Simulation summary

r²SCAN predicts that Ti2Ta2NbVSi12 [C2] has a mean distance from V to its 10 nearest neighbours of 2.636 Å and a mean distance from Nb to its 10 nearest neighbours of 2.690 Å.